DFT results

Ta2MoPd (space group P4/mmm), Sc substituting for Ta, 1 in 16 / r²SCAN+SOC / density of states within about 0.4 eV of the Fermi level 0.740 states/eV per atom
tetragonal BGa2Ru2Y (space group P4/mmm, no. 123), Mn-on-Ru substitution (Mn_Ru), 1 out of 8 / r²SCAN+rVV10 / density of states within about 0.4 eV of the Fermi level 0.406 states/eV per atom
orthorhombic AgAu4Cu2 (space group Pbam, no. 55), neutral Au-site vacancy (V_Au) (11-fold site), 28 atoms/cell / PBEsol / density of states within about 0.4 eV of the Fermi level 0.299 states/eV per atom
Co2NiPd2Si10 (space group Immm) / vdW-DF-cx / density of states within about 0.4 eV of the Fermi level 0.221 states/eV per atom